First-principles data

* Cu$_{2}$InAlO$_{4}$ (space group P$\bar{3}$m1), under uniaxial strain of -1.5% in the [0001] direction: MACE-MPA-0 (machine-learned potential) elastic strain energy 2.821 meV per atom, tension-positive uniaxial stress -4.931 GPa
* kagome LuMn$_{6}$Sn$_{6}$ (space group P6/mmm), under biaxial strain of -1% in the (0001) plane: MACE-MPA-0 (machine-learned potential) elastic strain energy 1.899 meV per atom, direction-averaged in-plane stress σ$_{ip}$ (positive for tension) -1.714 GPa
* CdZnO2 (space group Pmc21), +3% uniaxial strain along [001], other dimensions held: RPBE elastic strain energy 5.796 meV per atom, tension-positive uniaxial stress 4.302 GPa
* bcc iron (space group Im$\bar{3}$m), +2.25% strain along [110], no Poisson relaxation: PBEsol (remark: doubtful) elastic strain energy 5.196 meV per atom
* lanthanum yttrium oxide (space group P3m1), under biaxial strain of -1.2% in the (0001) plane: PBEsol elastic strain energy 3.664 meV per atom, direction-averaged in-plane stress σ$_{ip}$ (positive for tension) -3.270 GPa
* Co$_{3}$Te$_{4}$ (space group Fd$\bar{3}$m), under biaxial strain of +3% in the (001) plane: SevenNet-l3i5 (machine-learned potential) elastic strain energy 16.86 meV per atom, direction-averaged in-plane stress σ$_{ip}$ (positive for tension) 4.281 GPa
* Cu$_{2}$ZnGeTe$_{4}$ (space group I$\bar{4}$2m), (001)-plane biaxial strain: +2.4%, cell clamped out of plane: PBE+D3(BJ) elastic strain energy 10.55 meV per atom, direction-averaged in-plane stress σ$_{ip}$ (positive for tension) 2.383 GPa
* Ge$_{2}$Si (space group C2/m), under biaxial strain of -0.5% in the (001) plane: PET-MAD-S 1.6 (machine-learned potential) elastic strain energy 0.502 meV per atom, direction-averaged in-plane stress σ$_{ip}$ (positive for tension) -0.719 GPa
* ordered PbS0.25Se0.25Te0.5 (space group C2/m, no. 12), -0.75% uniaxial strain along [100]: PET-OMat-S (machine-learned potential) elastic strain energy 0.236 meV per atom, tension-positive uniaxial stress -0.295 GPa
* rutile GeO2 (space group P42/mnm), +4.5% shear strain between [100] and [001]: PET-MAD-S 1.6 (machine-learned potential) elastic strain energy 9.130 meV per atom, τ 6.957 GPa
* trigonal selenium (space group P3$_{2}$21), under biaxial strain of -2.4% in the (10$\bar{1}$0) plane: vdW-DF-cx elastic strain energy 6.094 meV per atom, direction-averaged in-plane stress σ$_{ip}$ (positive for tension) -1.610 GPa
* Na$_{3}$OCl (space group Pm$\bar{3}$m), under biaxial strain of -1% in the (111) plane: PET-OMAD-S (machine-learned potential) elastic strain energy 0.808 meV per atom, direction-averaged in-plane stress σ$_{ip}$ (positive for tension) -0.704 GPa
* ordered Mo$_{0.75}$W$_{0.25}$Te$_{2}$ (space group Imm2), (010)-plane biaxial strain: +2%, cell clamped out of plane: rev-vdW-DF2 (remark: doubtful: two programs disagree under rev-vdW-DF2) elastic strain energy 9.259 meV per atom
* rutile titanium dioxide, (100)-plane biaxial strain: +2.4%, cell clamped out of plane: PET-OMAD-S (machine-learned potential) elastic strain energy 18.71 meV per atom, direction-averaged in-plane stress σ$_{ip}$ (positive for tension) 11.59 GPa
* Cs$_{2}$Cu$_{2}$TiSe$_{4}$ (space group P4$_{2}$/mcm), (001)-plane biaxial strain: -3%, cell clamped out of plane: PBEsol elastic strain energy 14.04 meV per atom, direction-averaged in-plane stress σ$_{ip}$ (positive for tension) -2.869 GPa
* CuAu-ordered GaInP2 (space group P-4m2), +2.4% biaxial strain in the (001) plane, other dimensions held: PBEsol elastic strain energy 12.37 meV per atom, direction-averaged in-plane stress σ$_{ip}$ (positive for tension) 3.568 GPa
* ordered In$_{0.5}$Ga$_{0.5}$Te (space group I222), under uniaxial strain of -1% in the [100] direction: PBE elastic strain energy 0.545 meV per atom, tension-positive uniaxial stress -0.496 GPa
* ordered Sn$_{0.5}$Si$_{0.5}$O$_{2}$ (space group C2), under uniaxial strain of +1.5% in the [010] direction: PBEsol elastic strain energy 0.294 meV per atom, tension-positive uniaxial stress 0.429 GPa
* ordered Si$_{0.125}$Ge$_{0.875}$ (space group P$\bar{4}$3m), under biaxial strain of -1% in the (110) plane: MACE-MPA-0 (machine-learned potential) elastic strain energy 2.270 meV per atom, direction-averaged in-plane stress σ$_{ip}$ (positive for tension) -1.616 GPa
* Ga3Al2As4Sb (space group R3m), +0.8% biaxial strain in the (0001) plane: SevenNet-l3i5 (machine-learned potential) elastic strain energy 1.158 meV per atom, direction-averaged in-plane stress σ$_{ip}$ (positive for tension) 0.918 GPa
* Ga$_{2}$AlAs$_{2}$Sb (space group I$\bar{4}$m2), under biaxial strain of +1% in the (001) plane: PET-MAD-S 1.6 (machine-learned potential) elastic strain energy 1.516 meV per atom, direction-averaged in-plane stress σ$_{ip}$ (positive for tension) 0.970 GPa
* W$_{4}$Ag (space group Fmmm), (001)-plane biaxial strain: +2.4%, cell clamped out of plane: EAM (force field) elastic strain energy 32.95 meV per atom, direction-averaged in-plane stress σ$_{ip}$ (positive for tension) 12.78 GPa
* BaNi$_{2}$PAs (space group I4mm), (001)-plane biaxial strain: +1%, cell clamped out of plane: PBEsol elastic strain energy 1.793 meV per atom, direction-averaged in-plane stress σ$_{ip}$ (positive for tension) 1.700 GPa
* MgZnSiO4 (space group Imma), +1.2% uniaxial strain along [010]: MACE-MPA-0 (machine-learned potential) elastic strain energy 0.863 meV per atom, tension-positive uniaxial stress 2.339 GPa